{"compound": "LuLiP2Se6", "space_group": "P-31c", "method": "HSE06", "calculated energy band gap [eV]": 2.70}
{"compound": "CsNa2Sb", "space_group": "Fm-3m", "method": "r2SCAN", "calculated energy band gap [eV]": 1.14}
{"compound": "Re2Lu", "space_group": "Fd-3m", "method": "r2SCAN", "calculated energy band gap [eV]": 0.00}
{"compound": "CuSbS2", "space_group": "Pnma", "method": "an optimally tuned hybrid with spin-orbit coupling", "calculated energy band gap [eV]": 1.60, "observed": "optical gap 1.5 eV (surface oxidised to antimony oxide, optical measurements)"}
{"compound": "InBa2LiO4", "space_group": "I-4", "method": "r2SCAN", "calculated energy band gap [eV]": 3.25}
{"compound": "Cs3Lu7Se12", "space_group": "Pnnm", "method": "HSE06", "calculated energy band gap [eV]": 2.23}
{"compound": "Cs2Ge2SiSe5", "space_group": "P-421m", "method": "PBE", "calculated energy band gap [eV]": 2.04}
{"compound": "MoLi2S4", "space_group": "I-42m", "method": "r²SCAN+rVV10", "calculated energy band gap [eV]": 1.53}
{"compound": "Bi2CdS4", "space_group": "C2/m", "method": "DD-RSH-CAM with spin-orbit coupling", "calculated energy band gap [eV]": 1.58}
{"compound": "LaF3", "space_group": "Pmmn", "method": "HSE06", "calculated energy band gap [eV]": 9.18, "observed": "LaF3 (P-3c1): band gap 9.7 eV"}
{"compound": "RbBF4", "space_group": "P4/n", "method": "HSE06", "calculated energy band gap [eV]": 10.37}
{"compound": "NbSeBr", "space_group": "P2_1/m", "method": "HSE06", "calculated energy band gap [eV]": 0.00}
{"compound": "ThAu2SrO4", "space_group": "C2/m", "method": "DD-RSH-CAM with spin-orbit coupling", "calculated energy band gap [eV]": 4.47}
{"compound": "Er4Ba3O9", "space_group": "P3", "method": "HSE06", "remark": "4f levels left out", "calculated energy band gap [eV]": 4.93}
{"compound": "Ti4FeGe3", "space_group": "I4/mcm", "method": "PBEsol", "calculated energy band gap [eV]": 0.00}
{"compound": "GdNa2KBr6", "space_group": "P2_1", "method": "r²SCAN+rVV10", "calculated energy band gap [eV]": 3.52}
{"compound": "NbInO4", "space_group": "P2/c", "method": "GW (G0W0@r²SCAN)", "calculated energy band gap [eV]": 5.06}
{"compound": "HgTaI2Br5", "space_group": "P1", "method": "HSE06", "calculated energy band gap [eV]": 2.61}
{"compound": "Pb4NdTe5", "space_group": "R-3m", "method": "r²SCAN+rVV10", "remark": "4f levels left out", "calculated energy band gap [eV]": 0.00}
{"compound": "TlHf2TaO8", "space_group": "P1", "method": "r2SCAN", "calculated energy band gap [eV]": 3.21}
{"compound": "PbB2O3F2", "space_group": "P-3", "method": "HSE06", "calculated energy band gap [eV]": 6.50}
{"compound": "IrSbP", "space_group": "P2_1/c", "method": "HSE06", "calculated energy band gap [eV]": 1.49}
{"compound": "ordered Sn0.2Ge0.8Te", "space_group": "P1", "method": "r²SCAN+rVV10", "calculated energy band gap [eV]": 0.48}
{"compound": "ordered Hg0.5Cd0.5S", "space_group": "P-4m2", "method": "HSE06 with spin-orbit coupling", "calculated energy band gap [eV]": 1.18}
{"compound": "colquiriite-type FeSrLiF6", "method": "r²SCAN+U", "calculated energy band gap [eV]": 4.05}
{"compound": "CsRbSe2", "space_group": "P-62m", "method": "HSE06", "calculated energy band gap [eV]": 2.03}
{"compound": "VPbTlO4", "space_group": "Ama2", "method": "r2SCAN", "calculated energy band gap [eV]": 2.91}
{"compound": "FeAgCl3", "space_group": "R3c", "method": "HSE06", "calculated energy band gap [eV]": 3.58}
{"compound": "ThGeO4", "space_group": "I41/a", "method": "DD-r²SCANH with spin-orbit coupling", "calculated energy band gap [eV]": 7.19}
{"compound": "Li2Mg3Te4", "space_group": "P-43m", "method": "DD-RSH-CAM with spin-orbit coupling", "calculated energy band gap [eV]": 3.81}
{"compound": "BiLaRa2O6", "space_group": "C2/m", "method": "HSE06", "calculated energy band gap [eV]": 3.54}
{"compound": "Gd3AgO6", "space_group": "P-1", "method": "r²SCAN+rVV10", "calculated energy band gap [eV]": 1.20}